Computed values

| Formula | Space group | Theory | Result |
|---|---|---|---|
| rhombohedral Y3Rh4Zn | R-3m | DFT-r2SCAN | principal EFG component Vzz at the Zn site -0.92 ×10²¹ V/m²; EFG asymmetry (Zn) 0.00; unsigned quadrupole coupling constant (QCC) of Zn 2.72 MHz; highest-frequency Zn NQR line 0.816 MHz |
| Ba2Pt2Zn | Fdd2 | DFT-r2SCAN | principal EFG component Vzz at the Ba site 13.0 ×10²¹ V/m²; EFG asymmetry (Ba) 0.80; unsigned quadrupole coupling constant (QCC) of Ba 74.2 MHz; highest-frequency Ba NQR line 40.9 MHz; principal EFG component Vzz at the Zn site -7.11 ×10²¹ V/m²; EFG asymmetry (Zn) 0.08 |
| Ag2PdF7 | C2/c | DFT-r2SCAN | principal EFG component Vzz at the Ag site 3.59 ×10²¹ V/m²; EFG asymmetry (Ag) 0.59 |
| KLiThSe3 | Cmcm | r²SCAN+rVV10 | principal EFG component Vzz at the K site 0.187 ×10²¹ V/m²; EFG asymmetry (K) 0.53; unsigned quadrupole coupling constant (QCC) of K 0.272 MHz; highest-frequency K NQR line 0.142 MHz; principal EFG component Vzz at the Li site -0.045 ×10²¹ V/m²; EFG asymmetry (Li) 0.56 |
| hexagonal SrAg2Al | P63/mmc | DFT-r2SCAN | principal EFG component Vzz at the Al site 2.69 ×10²¹ V/m²; EFG asymmetry (Al) 0.00; unsigned quadrupole coupling constant (QCC) of Al 9.55 MHz; highest-frequency Al NQR line 2.86 MHz |
| orthorhombic BaVOF4 | Fdd2 | r²SCAN+U | principal EFG component Vzz at the Ba site 5.05 ×10²¹ V/m²; EFG asymmetry (Ba) 0.54; unsigned quadrupole coupling constant (QCC) of Ba 28.8 MHz; highest-frequency Ba NQR line 15.1 MHz; principal EFG component Vzz at the V site 5.64 ×10²¹ V/m²; EFG asymmetry (V) 0.47 |
| orthorhombic AgCrSnSe3 | Cmcm | DFT-r2SCAN | principal EFG component Vzz at the Sn site -14.7 ×10²¹ V/m²; EFG asymmetry (Sn) 0.27 |
| monoclinic ZnHSe | C2/m | r²SCAN+rVV10 | principal EFG component Vzz at the Zn site 2.66 ×10²¹ V/m²; EFG asymmetry (Zn) 0.01; unsigned quadrupole coupling constant (QCC) of Zn 7.85 MHz; highest-frequency Zn NQR line 2.35 MHz; principal EFG component Vzz at the H site 3.23 ×10²¹ V/m²; EFG asymmetry (H) 0.01 |
| orthorhombic TlSr2FeO5 | Cmc21 | r²SCAN+U | principal EFG component Vzz at the Tl site 25.0 ×10²¹ V/m²; EFG asymmetry (Tl) 0.57; principal EFG component Vzz at the Fe site 4.33 ×10²¹ V/m²; EFG asymmetry (Fe) 0.21 |
| rhombohedral Ba2AgP | R3m | r²SCAN+rVV10 | principal EFG component Vzz at the Ag site -0.80 ×10²¹ V/m²; EFG asymmetry (Ag) 0.00; principal EFG component Vzz at the P site 1.43 ×10²¹ V/m²; EFG asymmetry (P) 0.00 |
| triclinic C12H8CuIN4 | P-1 | r²SCAN+rVV10 | principal EFG component Vzz at the Cu site 4.49 ×10²¹ V/m²; EFG asymmetry (Cu) 0.96; unsigned quadrupole coupling constant (QCC) of Cu 23.9 MHz; highest-frequency Cu NQR line 13.6 MHz; principal EFG component Vzz at the I site 30.5 ×10²¹ V/m²; EFG asymmetry (I) 0.40 |
| monoclinic CaNi(SO4)2 | C2/m | r²SCAN+U | principal EFG component Vzz at the Ca site -3.26 ×10²¹ V/m²; EFG asymmetry (Ca) 0.52; unsigned quadrupole coupling constant (QCC) of Ca 3.22 MHz; highest-frequency Ca NQR line 0.670 MHz; principal EFG component Vzz at the Ni site -2.96 ×10²¹ V/m²; EFG asymmetry (Ni) 0.15 |